Simulation summary

formula & space group & case & method & remark & result \\
\hline
SiMe3(OEt) adsorbed on amorphous SiO2 with 4.1 F per nm² & - & coverage 0.69 per nm², intact & r2SCAN+rVV10 & one small patch, and a learned potential made the glass; the surface is metastable, as it has a lower form & surface deformation energy 0.04 eV; molecular deformation energy on adsorption 0.05 eV; interaction term of the adsorption energy, with adsorbate and surface in their deformed geometries -0.74 eV; non-local van der Waals contribution to the adsorption energy -0.54 eV \\
CH$_{3}$CH(CH$_{3}$)NC(CH$_{3}$)O adsorbate on Cu(111) & - & - & RPBE//rev-vdW-DF2 & the same calculation in rev-vdW-DF2 missed its lab check & formation energy (gas-phase reference states: CH$_{4}$, H$_{2}$O, NH$_{3}$, H$_{2}$) 6.00 eV \\
monoclinic HfO2 & P21/c & N on O's site next to a vacancy of O, charge +3, on the O site with 3 Hf at 2.04 to 2.14 Å, atom: N with 1 O at 1.53 Å and 3 Hf at 2.15 to 2.33 Å, part of the defect & HSE06 ΔSCF on r2SCAN geometries & such values missed their lab check & N 1s XPS chemical shift vs. N on the O site (q = -1) 3.28 eV \\
wurtzite BeO & - & Ge dopant on a Be site (Ge$_{Be}$), charge +2, no free-carrier scattering, 1e20 defects/cm³, averaged over directions & HSE06 (partly with r2SCAN force constants) + T-matrix and Boltzmann transport & the same calculation in r2SCAN missed its lab check on dopants that give free carriers & lattice thermal conductivity at 300 K with defect scattering from the mass difference only 198 W/(m·K) \\
InGaZnO$_{4}$ in the amorphous state & - & O atom (neighbours Ga at 1.81 Å (which has 4 O), Zn at 1.92 Å (4 O), Zn at 2.04 Å (5 O); 2.57 Å from the defect) at interstitial H (charge 0; as H on metal; nearest metals Zn at 1.7 Å, In at 2.2 Å, Ga at 2.7 Å, Ga at 3.1 Å and Ga at 3.2 Å) & HSE06 on r2SCAN geometries & a learned potential made the glass; the structure isn't a minimum in HSE06; this form is never the stable one in HSE06 & contact hyperfine parameter for O-17 -11.6 MHz; ¹⁷O HFC tensor principal value of least magnitude 13.5 MHz; ¹⁷O hyperfine principal value (intermediate in magnitude) 13.6 MHz; largest-magnitude principal component of the oxygen-17 hyperfine interaction -61.8 MHz \\
a-Al$_{2}$O$_{3}$ slab with 7.2 surface OH per nm² & - & reaction Mo(CO)6 → Mo(CO)5* + CO at a full inhibitor layer of benzenethiol (bound by PhSH + OH* → C6H5S* + H2O; 2.7 per nm²), less one molecule per cell,, 1.11 nm² cell, gas at 10 Pa & transition-state theory on r2SCAN+rVV10 & not checked against measurements; one patch of a glass that a learned potential made; the slab has a lower form; with estimated vibrations & log10 of the forward prefactor in s⁻¹ at 250 °C, with the adsorbed state as the initial state 13.1; log10 of the forward rate constant from the adsorbed state (s⁻¹) at 250 °C -2.0 \\
S_Si defect in the terminating Si plane of the C54 TiSi$_{2}$(111) surface & - & axes a < b < c & BEEF-vdW on rescaled rev-vdW-DF2 geometries & the same calculation in rev-vdW-DF2 missed its lab check on pure metals; the clean surface is partly reconstructed & E$_{sub}$ (S from H$_{2}$S(g) − H$_{2}$(g), Si to Si(s)) -1.24 eV; energy of the impurity at this site relative to the same kind of site 4.4 Å deep (negative means more stable here) -1.50 eV \\
zinc-doped tetragonal Hf$_{0.5}$Zr$_{0.5}$O$_{2}$ (space group P42/nmc) with Zn on 3.12% of its cation sites and compensating vacancies on 1.56% of its O sites & - & clamped to the polar phase's (111) plane at 0% biaxial strain, in its own lowest orientation, one quasi-random Zr16Hf15ZnO63 cell & PBEsol & not checked against measurements & calculated E$_{gap}$ (counting any defect levels) 4.08 eV \\
MoOCl$_{4}$* dissociation to MoCl$_{4}$* + O* on O/Mo(321) with an initial coverage of 10.8 O atoms/nm² & - & 1.11 nm² cell & harmonic transition-state theory on RPBE//rev-vdW-DF2 & the layer rearranges into a higher form than its reference, and a lower one may exist; it may split as it lands; the barrier may be far too high, as the top wasn't joined to the reactant; no saddle, as the path falls straight to the products; may be too fast, as any rise to the separated fragments isn't counted & log10 of the forward rate constant in s⁻¹ at 200 °C 6.7; log10 of the forward rate constant in s⁻¹ at 300 °C 7.7; log10 of the forward rate constant in s⁻¹ at 400 °C 8.4 \\
gaseous ZrCl2I⁻ & - & triplet, anion of: dichloroiodozirconium & r2SCAN-D4//ωB97X-D3(BJ) & the singlet is spin-contaminated, so the true gap may differ much; a ground state's spin is unsure & singlet–triplet electronic energy gap (E$_{S}$ − E$_{T}$) 0.10 eV \\
cubic AlAs & - & Ru dopant on an Al site (Ru$_{Al}$), charge +1, no free-carrier scattering, 1e20 defects/cm³ & HSE06 (partly with r2SCAN force constants) + T-matrix and Boltzmann transport & the same calculation in r2SCAN missed its lab check on dopants that give free carriers; the defect's scattering is probably a little low & mean defect scattering rate of 0.5 THz phonons 0.017 ns⁻¹; mean defect scattering rate of 1 THz phonons 0.30 ns⁻¹; mean defect scattering rate of 1.5 THz phonons 2.2 ns⁻¹; mean defect scattering rate of 2 THz phonons 18 ns⁻¹; mean defect scattering rate of 3 THz phonons 46 ns⁻¹; mean defect scattering rate of 4 THz phonons 39 ns⁻¹ \\
near-interface Si dangling bond backed by three Si, HfSiO$_{4}$ on Si(001) & - & 0.5 Å into the Si from interface 2, the lower (001) face of Si against HfSiO4, total charge 0, reaction: Si• + H2 → Si-H + H & HISS + transition-state theory with a kT/h prefactor & one path at one site in one model; the released atom ends up bonded, not free; an end point may not be fully relaxed; more than one step, with one saddle converged; the same calculation in HSE06 missed its lab check & log10 of the forward rate constant (s⁻¹) from the ZPE-corrected barrier at 125 °C 1.1; log10 of the forward rate constant (s⁻¹) from the ZPE-corrected barrier at 400 °C 6.1 \\
Si$_{2}$N$_{2}$O in the amorphous state & - & reaction Si-N + HF → Si-F + H-N of one molecule with one Si-N bond, at one 1.75 Å bond picked for a low transition state, with the attacked Si bonded to 4 N, and the leaving N to 3 Si at angles of 115° and 154° to the bond & r2SCAN+rVV10 & this method missed its lab check on reaction energies; a learned potential made the glass; the attacked bond doesn't fully break & E(product) − E(empty glass) − E(free molecule) -0.27 eV \\
additional H atom in a-MoN & - & in one cell, at the most stable site, with nearby atoms N 1.03, N 2.16, Mo 2.34 Å away, without zero-point energy & PBEsol on rescaled r2SCAN geometries & not checked against measurements; a learned potential made the glass & solution energy E$_{s}$ per dissolved atom at the energetically preferred site, from H$_{2}$ gas -0.60 eV \\
monoclinic P21/c HfO$_{2}$ co-doped with La (6.25%) and Mo (3.12%) on the cation sublattice & - & stress-free, one quasi-random Hf29La2MoO64 cell & PBEsol & - & average clamped static dielectric constant 20.1; ε$_{min}$^S (static, smallest principal value) 16.1; intermediate principal static κ at fixed strain 20.8; largest eigenvalue of the static dielectric tensor at fixed strain 23.4 \\
SiH$_{3}$ adsorption complex on clean W(110) & - & coverage 0.88 per nm², intact & vdW-DF2 & the same calculation in r2SCAN+rVV10 missed its lab check; partly dissociated, with a bond stretched by over 18% & adsorption energy (negative if bound) -2.94 eV \\
Σ61 (11 1 0)[001] symmetric tilt grain boundary in bcc Ta & - & - & PBEsol & the same calculation in r2SCAN missed its lab check & GB energy 0.948 J m-2 \\
reaction SnFI(g) + e⁻ → SnI(g) + F⁻(g) & - & - & PBE0-D3(BJ)//ωB97X-D3(BJ) & not checked against measurements & thermochemical onset at 0 K 1.61 eV \\
β-Si$_{3}$N$_{4}$ & - & As at an interstitial site (As$_{i}$), in the lowest form on its migration path & PBEsol & not checked against measurements & lowest eigenvalue of the elastic dipole tensor in charge state -1, with the Fermi level at the VBM (positive for lattice expansion) 5.7 eV; median eigenvalue of P$_{ij}$ for q = -1 and E$_{F}$ = E$_{v}$ (positive = lattice expansion) 8.6 eV; highest elastic dipole principal value for the defect with charge -1, Fermi level at the top of the valence band (expansion positive) 9.4 eV \\
Ti-substituted Pca2₁ Hf$_{0.5}$Zr$_{0.5}$O$_{2}$, 6.25% of cation sites & - & (111) film at +1% biaxial strain, one quasi-random Hf15Zr15Ti2O64 cell, uniform polarization reversal with the polar and spacer layers swapping roles & r2SCAN & the same calculation in r2SCAN+rVV10 missed its lab check; another path to the same state is lower; real films switch at far lower fields & homogeneous-switching coercive field from the path's steepest slope, forward 8.4 MV/cm; E$_{c}$ (intrinsic, max. path slope, backward) 8.6 MV/cm \\
2H-WSe2 & P63/mmc & Cl on Se's site next to O on Se's site, 2H polytype, at the measured lattice, charge +1, atom: Cl with 3 W at 2.49 Å and 1 O at 2.72 Å, part of the defect & r2SCAN ΔSCF & such values missed their lab check, which had only other elements & Cl 2p XPS chemical shift vs. Cl on the Se site (q = +1) -0.16 eV; initial-state term of ΔE$_{B}$(Cl 2p) (reference: Cl on the Se site, defect charge +1) -0.16 eV; core-hole screening contribution to the Cl 2p binding-energy shift with respect to substitutional Cl_Se with charge +1 0.00 eV \\
amorphous Ga-Zn oxide (Ga:Zn = 1:5) & - & O atom (neighbours Ga at 1.77 Å (which has 3 O), Zn at 1.96 Å (4 O), Zn at 2.02 Å (4 O); 1.86 Å from the defect) at an O vacancy (charge +2; the missing O was bonded to 1 Ga and 2 Zn; nearest metals Zn at 2.0 Å, Ga at 2.0 Å, Zn at 2.5 Å, Zn at 3.2 Å and Ga at 3.2 Å) & r2SCAN & such values missed their lab check; a learned potential made the glass & ¹⁷O quadrupole coupling C_Q (eQV_zz/h) 5.10 MHz; η$_{Q}$ 0.49 \\
baddeleyite (ZrO$_{2}$) & - & Al dopant on a Zr site (Al$_{Zr}$), charge 0, spin 1/2, about C1 symmetry, nucleus: Al with 6 O at 1.86 to 2.11 Å, part of the defect, 2.11 Å from the atom with the most spin & PBEsol on HSE06 geometries & a lower, rearranged state exists; the isotropic part lacks core polarization & isotropic component of the aluminum-27 hyperfine interaction -15.8 MHz; b(²⁷Al) = (A$_{∥}$ − A$_{iso}$)/2 0.52 MHz \\
AlH(CH$_{3}$)Cl* → AlH(CH$_{3}$)* + Cl* on the Al-terminated θ-CuAl$_{2}$(001) surface & - & - & rev-vdW-DF2 & this method missed its lab check & barrier height from the adsorbed reactant to the transition state 0.24 eV; E$_{TS}$ relative to the gas-phase reactant -1.51 eV \\
gas-phase reaction Cu(acac)(vtms) → Cu(acac) + SiMe3(vinyl) & - & acac: acetylacetonato, vtms: vinyltrimethylsilane & CCSD(T)//PBE0-D3(BJ) & - & bond dissociation enthalpy at 298 K 182.7 kJ mol⁻¹ \\
TaNCl$_{2}$_ad on N-term. ε-TaN(10$\bar{1}$1) & - & - & rev-vdW-DF2 & some starts fell apart, so it may be short-lived & shortest Ta-N distance (adsorbate Ta, surface N) 2.26 Å; minimum Ta-Ta bond length between adsorbate and surface 2.75 Å; shortest Cl-Ta distance (adsorbate Cl, surface Ta) 2.53 Å; shortest N-Ta distance (adsorbate N, surface Ta) 2.05 Å; longest intra-adsorbate Ta-Cl bond length 2.46 Å; tantalum–nitrogen bond length in the adsorbate 1.89 Å \\
the gas-phase dissociative electron attachment e⁻ + Nb(NMe2) → Nb + NMe2⁻ & - & - & CCSD(T)//ωB97X-D3(BJ) & not checked against measurements & thermochemical onset at 0 K 3.06 eV \\
monoclinic Ga$_{2}$O$_{3}$ & - & H at an interstitial site next to an O interstitial (H$_{i}$–O$_{i}$), charge +1, at a 3-fold site of O, C1 symmetry, local vibrational mode: the 4th highest of 4, a bend or wag of H across its bond to O & r2SCAN & - & harmonic frequency ω 956 cm^-1; harmonic LVM frequency with one ¹⁶O located 1.01 Å from the defect H replaced by ¹⁸O 951 cm^-1 \\
bilayer of α-In2Se3 (fourfold side down) on α-In2Se3 (fourfold side up) in AcBbA AbBcA stacking & - & under a vertical pressure of 4 GPa, sites lettered from the bottom, anions in capitals & optB86b-vdW & not checked against measurements; a layer's own planes slip at some shifts, so it may keep its form only by symmetry; sensitive to the choice of valence shells & energy (enthalpy) relative to AcBbA BcCaB stacking 368.28 meV per unit cell; interlayer spacing d (between the facing atomic planes) 3.334 Å \\
Ca/Ti co-substituted wurtzite AlN with cation-site fractions of 8.33% Ca and 8.33% Ti & - & (0001) film at +2% biaxial strain, one quasi-random Al40Ca4Ti4N48 cell, single domain & LDA & the same calculation in r2SCAN+rVV10 missed its lab check & d$_{33}$,f along the film normal 10.65 pm/V \\
MoNCl_ads + H_ads → MoN_ads + HCl_ads on Mo$_{2}$N(001) (β phase, Mo/N-terminated) & - & - & RPBE//rev-vdW-DF2 & probably too high; only an estimate, as no saddle converged & E$_{a}$ relative to separately adsorbed reactants 4.51 eV \\
cubic Rh & Fm$\bar{3}$m & freestanding 0.27 nm (110) film, 2 atomic layers, 300 K, current along [001] & RPBE on rescaled r2SCAN geometries & not checked against measurements & width-normalised Sharvin conductance G$_{Sh}$/W 4.98 G₀/nm; area-normalized ballistic conductance 1.42 ×10¹⁵ S/m²; ballistic conductance per area normalized to the bulk value 0.609; conductivity relative to bulk at the same constant relaxation time 0.321 \\